First-principles data

Formula, Symmetry, Method, Result
La2(CN2)3, "R-3c, no. 167", DFT (r2SCAN), bulk modulus B 68 GPa
K2TeClF5, "P2_1/c, no. 14", DFT (r2SCAN), bulk modulus B 19 GPa
Tl12PoS5, "C2/m, no. 12", r2SCAN+rVV10, thallium 6s density of states at the Fermi energy per eV per thallium atom 0.011; thallium 6p density of states at the Fermi energy per eV per thallium atom 0.035; polonium 6p density of states at the Fermi energy per eV per polonium atom 0.029; sulfur 3p density of states at the Fermi energy per eV per sulfur atom 0.029
BaCo2(P2O7)2, P-1, r2SCAN+U, stiffness matrix element C24 1.5 GPa; stiffness matrix element C25 2.4 GPa; stiffness matrix element C26 -15.4 GPa; stiffness matrix element C34 4.9 GPa; stiffness matrix element C35 2.3 GPa; stiffness matrix element C36 -5.9 GPa
lead titanate, "C2/c, no. 15", DFT (r2SCAN), stiffness matrix element C11 88.8 GPa; stiffness matrix element C12 24.1 GPa; stiffness matrix element C13 20.3 GPa; stiffness matrix element C22 44.9 GPa; stiffness matrix element C23 18.1 GPa; stiffness matrix element C33 164 GPa
Li2Cu3(SeO3)2(SeO4)2, "C2/c, no. 15", DFT (r2SCAN), total magnetic moment per atom 0.00 μB/atom
Sc4NiIn12, Im-3m, DFT (r2SCAN), per-atom electron population of the occupied Sc(3d) states 1.9; occupied Sc 3d band center relative to the Fermi level -1.80 eV; per-atom electron population of the occupied Ni(3d) states 9.0; occupied Ni 3d band center relative to the Fermi level -2.36 eV; per-atom electron population of the occupied In(5s) states 1.1; occupied In 5s band center relative to the Fermi level -5.90 eV
SrAu2Bi2, I4/mmm, r2SCAN+rVV10, magnitude of the Bi quadrupole coupling constant 396 MHz; highest Bi NQR frequency 66.0 MHz
NbMn3Pt12 intermetallic, "P4/mmm, no. 123", DFT (r2SCAN), stiffness matrix element C11 326 GPa; stiffness matrix element C12 189 GPa; stiffness matrix element C13 190 GPa; stiffness matrix element C33 320 GPa; stiffness matrix element C44 118 GPa; stiffness matrix element C66 118 GPa
Y2RhIr3Ga4 intermetallic, "P-4m2, no. 115", DFT (r2SCAN), spectral reflectance R(λ) at 450 nm 56 %; spectral reflectance R(λ) at 550 nm 54 %; spectral reflectance R(λ) at 633 nm 56 %; spectral reflectance R(λ) at 650 nm 57 %
Zr3AgZn2 intermetallic, "P4/mmm, no. 123", DFT (r2SCAN), ρλ figure of merit along the worst transport axis 25.6 ×10⁻¹⁶ Ω m²
hafnium zirconium cobalt antimonide HfZrCo2Sb2, "Pm, no. 6", DFT (r2SCAN), volume 18.4 A^3/atom